compound & symmetry & case & theory & remark & result \\
\hline
O vacancy with 2 added F atoms near the amorphous Al2O3/amorphous InGaZnO4 interface & - & 1.6 Å deep in a-InGaZnO4, measured from interface 2 & HSE06 & one site in one model & total spin moment in charge state 0 0.00 μB \\
amorphous In-Ga-Zn-O (In:Ga:Zn = 4:2:3) & - & Ga atom (bonded to 5 O; 3.66 Å from the defect) at an O vacancy (charge +2; the missing O was bonded to 3 In; nearest metals In at 2.3 Å, In at 2.4 Å, In at 2.7 Å, Ga at 3.0 Å and Zn at 3.1 Å) & HSE06 on r²SCAN geometries & such values missed their lab check; a learned potential made the glass; includes a lasting rearrangement of the glass & ⁷¹Ga quadrupole coupling C_Q (eQV_zz/h) 7.4 MHz \\
SiH3CH3* fragmentation step giving CH3* + SiH3* on a Ti5Si3(0001) slab with an Si/Ti mixed termination & - & - & rev-vdW-DF2 & this method missed its lab check; the program warned about an electronic state; it probably has a faster way to split & E_a from the adsorbed reactant 1.16 eV; transition-state energy referenced to the vapor-phase reactant -1.33 eV \\
platinum silicide (Pt2Si) & I4/mmm & C interstitial (C_i) & GGA-PBEsol & not checked against measurements; a host atom left its site as it relaxed & formation energy relative to the most stable C site in the extreme Pt-rich limit, where a native defect has zero formation energy 1.09 eV; formation energy relative to the most stable C site in the extreme Si-rich limit, where a native defect has zero formation energy 0.84 eV; relative formation energy of C (most stable site = 0) at chemical potentials midway between the two limits 0.07 eV \\
amorphous In-Ga-Zn-O (In:Ga:Zn = 1:3:2) & - & Zn atom (neighbours O at 1.94, 1.95, 1.95 and 2.06 Å; nearest metal Ga at 3.10 Å; 2.58 Å from the defect) at interstitial H (charge +1; as a hydroxyl; nearest metals Zn at 2.5 Å, In at 2.5 Å, Ga at 2.5 Å, Zn at 2.6 Å and In at 2.7 Å) & r²SCAN ΔSCF & not checked against measurements; a learned potential made the glass; without the cell's charged background, about 0.2 eV higher per unit of positive charge & ΔBE(Zn 2p) relative to the Zn mean in the defect-free film 0.17 eV \\
amorphous In-Ga-Zn-O (In:Ga:Zn = 5:1:6) & - & O atom (bonded to 2 In, 1 Ga and 1 Zn; 2.56 Å from the defect) at an O vacancy holding one H (charge +1; as H on metal; the missing O was bonded to 1 In, 1 Ga and 2 Zn; nearest metals Ga at 1.8 Å, Zn at 2.0 Å, In at 2.1 Å, Zn at 2.7 Å and Zn at 3.0 Å) & r²SCAN & such values missed their lab check; a learned potential made the glass & ¹⁷O C_Q -1.96 MHz; quadrupolar asymmetry 0.77 \\
Si(111) covered by 1 ML H (one per top Si atom) & - & etch step (*Si)2SiF2 + HF(g) + NH3(g) → (*Si)SiF3 + *SiH + NH3(g) (HF breaking the Si-Si back bond, with NH3 as the proton's relay; once the site has reacted with 1 HF), cell area 1.15 nm² & transition-state theory on ωB97M-V//r²SCAN+rVV10 & r2SCAN+rVV10 missed its lab check on barriers & base-10 logarithm of the forward rate constant in s⁻¹ at 25 °C, with an intermediate as the initial state 2.7; base-10 logarithm of the forward rate constant in s⁻¹ at 250 °C, with an intermediate as the initial state 7.3; base-10 logarithm of the forward rate constant in s⁻¹ at 600 °C, with an intermediate as the initial state 9.8 \\
amorphous In-Ga-Zn-O (In:Ga:Zn = 1:2:1) & - & O atom (bonded to 2 In and 2 Ga; 2.95 Å from the defect) at interstitial H (charge -1; as H on metal; nearest metals Zn at 1.7 Å, Ga at 1.9 Å, Ga at 2.5 Å, Ga at 2.8 Å and Zn at 3.1 Å) & HSE06 on r²SCAN geometries & such values missed their lab check; a learned potential made the glass; usually not the lowest form at this charge; includes a lasting rearrangement of the glass & ¹⁷O C_Q 3.18 MHz \\
an N dangling bond (backed by two Si) with added H near the interface of SiO2 on Si3N4 & - & 5.1 Å into the amorphous Si3N4 from interface 1 & HSE06 & one site in one model & total spin moment in charge state 0 0.00 μB \\
gas-phase dissociative ionization e⁻ + InMe3(OMe2) → InMe3⁺ + Me2O + 2 e⁻ & - & - & PBE0-D3(BJ)//ωB97X-D3(BJ) & not checked against measurements & thermodynamic threshold energy at 0 K 8.37 eV \\
amorphous In-Ga-Zn-O (In:Ga:Zn = 2:1:1) & - & O atom (bonded to 3 In and 1 Ga; 3.28 Å from the defect) at an O vacancy (charge 0; the missing O was bonded to 3 In; nearest metals In at 1.7 Å, In at 1.9 Å, In at 2.3 Å, In at 3.1 Å and Ga at 3.3 Å) & HSE06 on r²SCAN geometries & such values missed their lab check; a learned potential made the glass & ¹⁷O C_Q -2.05 MHz \\
t-ZrO2:Ga (P42/nmc) with 6.25% Ga on the cation sublattice and 1.56% charge-compensating V_O on the O sublattice & - & ε_xx = ε_yy = +1% referred to the polar phase's (111) plane, this phase's own lowest-energy orientation, one SQS realization, Zr30Ga2O63 & r²SCAN+rVV10 & not checked against measurements & mean optical dielectric constant 5.01 \\
gaseous AlCl3(OH2) & - & name: aquatrichloroaluminium & ωB97M-V//ωB97X-D3(BJ) & - & proportion of Cl 3p character in the vertically ionised molecular orbital 100 %; RMS radius of the orbital vacated by vertical ionization 2.3 angstrom \\
rs-MgO (16-f.u. supercell, 4 Mg replaced with Be) & - & 1 SQS cell, (001) film, biax. strain -1%, sp. gr. P1, a_pc ≤ b_pc & GGA-PBEsol & not checked against measurements & lattice parameter a 4.121 angstrom; lattice parameter b 4.127 angstrom; unit cell parameter c 4.228 angstrom; V/f.u. 17.96 Å^3; max(abs(α − 90°), abs(β − 90°), abs(γ − 90°)) 1.4 degrees \\
the reaction CNH* → NH* + C* on Si/Ti-terminated C54-TiSi2(131) (axes a < b < c) & - & - & r²SCAN+rVV10//rev-vdW-DF2 & the same calculation in rev-vdW-DF2 missed its lab check & E_a from the adsorbed reactant 1.31 eV \\
bulk Ge (Fd-3m) containing Al_Ge defects at a site fraction of 0.781% (3.4×10²⁰ cm⁻³) & - & non-SOC calculation, ordered array of neutral impurities, host at its undoped r2SCAN lattice constants, conduction band edge defined at L & TASK on r²SCAN geometries & the same calculation in HSE06 missed its lab check & blue shift of the absorption edge 0.432 eV; hole optical effective mass 0.252 m₀; bare free-carrier plasmon energy 1.37 eV \\